We ran r2SCAN+U on TlNi3O6 in C2/m and found that its m_e* at 6° from a is 0.87 m_0, its conduction-band effective mass along b is 2.7 m_0 and its m_e* at 6° from the ab-plane normal is 3.2 m_0.
When GdTiSbO6 in P312, No. 149 is calculated with r2SCAN, the in-plane electron effective mass m*_ab is 0.90 m_0 and the electron effective mass along c is 3.5 m_0.
When Rb2FeCl2F2 in C2/m, No. 12 is calculated with r2SCAN+U, the conduction-band effective mass along b is 0.62 m_0, the electron effective mass at 4° from the c axis is 0.90 m_0 and the m_n* at 4° to the bc-plane normal is 2.2 m_0.
We ran r2SCAN+U on rhombohedral CeOF and found that its in-plane electron effective mass m*_ab is 2.8 m_0.
When HgSiPH in P3m1, No. 156 is calculated with r2SCAN+rVV10, the in-plane electron effective mass m*_ab is 0.18 m_0 and the electron effective mass along c is 0.47 m_0.
We ran r2SCAN+rVV10 on KGa2Cl7 in Pna21, No. 33 and found that its electron effective mass along c is 0.59 m_0, its conduction-band effective mass along b is 0.63 m_0 and its electron effective mass along a is 0.71 m_0.
When Ca2GaF7 in Pnma, No. 62 is calculated with r2SCAN, the conduction-band effective mass along b is 0.59 m_0, the electron effective mass along c is 0.59 m_0 and the electron effective mass along a is 0.62 m_0.
When Sb2O5 in Pbam, No. 55 is calculated with r2SCAN, the electron effective mass along a is 0.15 m_0, the conduction-band effective mass along b is 0.18 m_0 and the electron effective mass along c is 0.18 m_0.
When Li4MnV3O8 in C2/m, No. 12 is calculated with r2SCAN+U, the conduction-band effective mass along b is 1.8 m_0, the m_n* at 25° to the bc-plane normal is 11 m_0 and the effective mass of electrons at an angle of 11° to [10−1] is 28 m_0.
When BiSiTe3 in P-31m, No. 162 is calculated with r2SCAN+rVV10, the in-plane electron effective mass m*_ab is 0.32 m_0 and the electron effective mass along c is 0.21 m_0.
When KHg2F8 in C2/m, No. 12 is calculated with r2SCAN+rVV10, the m_n* at 19° to the bc-plane normal is 12 m_0 and the conduction-band effective mass along b is 20 m_0.
We ran r2SCAN+rVV10 on C16H38I2N4O2 in P-1, No. 2 and found that its effective mass of electrons at an angle of 3° to [1−10] is 9.2 m_0.